DFT results

formula & space group & theory & result \\
\hline
Cs3AuPb4 & Pmmn & r2SCAN meta-GGA & energy above hull 0.0 meV/atom; cohesive energy 2.49 eV/atom; density 6.47 g/cm³; formation energy with spin-orbit coupling -0.413 eV/atom \\
BaPd$_6$In$_4$ & P$\bar{6}$m2, #187 & r2SCAN meta-GGA & mean Bader charge (Ba) 1.26 e; mean Bader charge (Pd) -0.51 e; mean Bader charge (In) 0.45 e \\
K$_2$Cu$_3$InF$_{12}$ & C2/m, #12 & r2SCAN meta-GGA & volume 15 Å³ per atom \\
Au$_3$In$_2$Si & Cmcm, #63 & r2SCAN meta-GGA & unscreened plasma energy of free electrons 5.70 eV; least unscreened plasma energy over polarisations 5.51 eV; lowest plasmon 10.60 eV; plasmonic quality −ε1/ε2 at 633 nm 0.77; sunlight absorbed by an opaque piece 24 %; daylight through a 10 nm film 18 % \\
La$_2$Pt$_9$Zn & Cmmm, #65 & r2SCAN meta-GGA & field gradient Vzz (La) 15.4 ×10²¹ V/m²; field gradient's asymmetry (La) 0.19; quadrupole coupling size (La) 76.7 MHz; highest NQR line (La) 16.4 MHz; field gradient Vzz (Zn) 7.82 ×10²¹ V/m²; field gradient's asymmetry (Zn) 0.55 \\
Tl$_2$UPuSe$_4$ & P2/m, #10 & r2SCAN+rVV10 & energy above hull 2 meV/atom; cohesive energy 4.45 eV/atom; density 8.35 g/cm³; formation energy with spin-orbit coupling -1.239 eV/atom \\
Sr2PbF8 & Cm & r2SCAN meta-GGA & mean electron mass 1.00 electron masses \\
Sr6N2Te3 & R-3c & r2SCAN + SOC & valence spin splitting 0.00 meV; valence spin splitting coefficient α 0.00 eV Å; conduction spin splitting 0.00 meV; conduction spin splitting coefficient α 0.00 eV Å \\